First-principles data

compound, space group, system, functional, remark, result
skutterudite NiSb3, -, r2SCAN structure, r2SCAN, -, ρλ at constant λ 17.2 ×10⁻¹⁶ Ω m²
scandium monogermanide, Cmcm, -, HSE06, not checked against measurements, "product of bulk resistivity and electron mean free path for current along a, with constant mean free path 52.8 ×10⁻¹⁶ Ω m²; (ρ₀λ)_b, constant mean free path 29.4 ×10⁻¹⁶ Ω m²; ρλ along the c axis at constant λ 7.38 ×10⁻¹⁶ Ω m²; (ρ₀λ)_avg, average over transport directions, constant mean free path 15.9 ×10⁻¹⁶ Ω m²"
Rh7B3, P63mc, r2SCAN structure, HSE06, -, "product of bulk resistivity and electron mean free path for current along a, with constant mean free path 14.4 ×10⁻¹⁶ Ω m²; ρλ along the c axis at constant λ 15.2 ×10⁻¹⁶ Ω m²; ρ0λ from the directionally averaged conductivity in the constant-mean-free-path approximation 14.6 ×10⁻¹⁶ Ω m²"
Nb5GaSn2, I4/mcm, r2SCAN structure, PBEsol, -, "product of bulk resistivity and electron mean free path for current along a, with constant mean free path 27.3 ×10⁻¹⁶ Ω m²; ρλ along the c axis at constant λ 15.4 ×10⁻¹⁶ Ω m²; ρ0λ from the directionally averaged conductivity in the constant-mean-free-path approximation 21.7 ×10⁻¹⁶ Ω m²"
KAu3Sn3, Pmmn, "r2SCAN structure, axes a < b < c", HSE06, -, "product of bulk resistivity and electron mean free path for current along a, with constant mean free path 17.2 ×10⁻¹⁶ Ω m²; (ρ₀λ)_b, constant mean free path 25.3 ×10⁻¹⁶ Ω m²; ρλ along the c axis at constant λ 19.1 ×10⁻¹⁶ Ω m²; ρ0λ from the directionally averaged conductivity in the constant-mean-free-path approximation 20.0 ×10⁻¹⁶ Ω m²"
Pt2CuIn, P4/mmm, -, PBEsol, not checked against measurements, "product of bulk resistivity and electron mean free path for current along a, with constant mean free path 18.5 ×10⁻¹⁶ Ω m²; ρλ along the c axis at constant λ 11.5 ×10⁻¹⁶ Ω m²; (ρ₀λ)_avg, average over transport directions, constant mean free path 15.4 ×10⁻¹⁶ Ω m²"
Ta4N5, I4/m, r2SCAN structure, HSE06, -, "product of bulk resistivity and electron mean free path for current along a, with constant mean free path 42.8 ×10⁻¹⁶ Ω m²; ρλ along the c axis at constant λ 7.24 ×10⁻¹⁶ Ω m²; ρ0λ from the directionally averaged conductivity in the constant-mean-free-path approximation 16.2 ×10⁻¹⁶ Ω m²"
YPd2Si2, I4/mmm, r2SCAN structure, HSE06, -, "product of bulk resistivity and electron mean free path for current along a, with constant mean free path 15.1 ×10⁻¹⁶ Ω m²; ρλ along the c axis at constant λ 7.61 ×10⁻¹⁶ Ω m²; ρ0λ from the directionally averaged conductivity in the constant-mean-free-path approximation 11.4 ×10⁻¹⁶ Ω m²"
TaNiB2, Pnma, "r2SCAN structure, axes b < a < c", LAK, -, "product of bulk resistivity and electron mean free path for current along a, with constant mean free path 14.6 ×10⁻¹⁶ Ω m²; (ρ₀λ)_b, constant mean free path 20.9 ×10⁻¹⁶ Ω m²; ρλ along the c axis at constant λ 51.4 ×10⁻¹⁶ Ω m²; ρ0λ from the directionally averaged conductivity in the constant-mean-free-path approximation 22.1 ×10⁻¹⁶ Ω m²"
Y3Pd2Si3, Cmcm, "r2SCAN structure, axes a < b < c", r2SCAN + spin-orbit coupling, -, "product of bulk resistivity and electron mean free path for current along a, with constant mean free path 25.0 ×10⁻¹⁶ Ω m²; (ρ₀λ)_b, constant mean free path 25.0 ×10⁻¹⁶ Ω m²; ρλ along the c axis at constant λ 86.6 ×10⁻¹⁶ Ω m²; ρ0λ from the directionally averaged conductivity in the constant-mean-free-path approximation 32.8 ×10⁻¹⁶ Ω m²"
Sc6Pb5, Ibam, "r2SCAN structure, axes c < a < b", r2SCAN + spin-orbit coupling, -, "product of bulk resistivity and electron mean free path for current along a, with constant mean free path 61.4 ×10⁻¹⁶ Ω m²; (ρ₀λ)_b, constant mean free path 64.4 ×10⁻¹⁶ Ω m²; ρλ along the c axis at constant λ 66.4 ×10⁻¹⁶ Ω m²; ρ0λ from the directionally averaged conductivity in the constant-mean-free-path approximation 64.0 ×10⁻¹⁶ Ω m²"
AgBi6S9, C2/m, "r2SCAN structure, axes b < a < c", HSE06, "without dispersion, so weakly bound layers or chains may lie too far apart", ρ0λ from the directionally averaged conductivity in the constant-mean-free-path approximation 69.4 ×10⁻¹⁶ Ω m²
MoZn7, Fm-3m, r2SCAN structure, HSE06, -, ρλ at constant λ 16.3 ×10⁻¹⁶ Ω m²
CeMg2Si2-type BaPd2As2, -, r2SCAN structure, r2SCAN + spin-orbit coupling, -, "product of bulk resistivity and electron mean free path for current along a, with constant mean free path 19.0 ×10⁻¹⁶ Ω m²; ρλ along the c axis at constant λ 34.7 ×10⁻¹⁶ Ω m²; ρ0λ from the directionally averaged conductivity in the constant-mean-free-path approximation 22.4 ×10⁻¹⁶ Ω m²"
ZrAl3-type Pd3In, -, r2SCAN structure, LAK, -, "product of bulk resistivity and electron mean free path for current along a, with constant mean free path 26.4 ×10⁻¹⁶ Ω m²; ρλ along the c axis at constant λ 30.8 ×10⁻¹⁶ Ω m²; ρ0λ from the directionally averaged conductivity in the constant-mean-free-path approximation 27.7 ×10⁻¹⁶ Ω m²"
AlB2-type TaB2, P6/mmm, r2SCAN structure, LAK, -, "product of bulk resistivity and electron mean free path for current along a, with constant mean free path 5.82 ×10⁻¹⁶ Ω m²; ρλ along the c axis at constant λ 5.43 ×10⁻¹⁶ Ω m²; ρ0λ from the directionally averaged conductivity in the constant-mean-free-path approximation 5.69 ×10⁻¹⁶ Ω m²"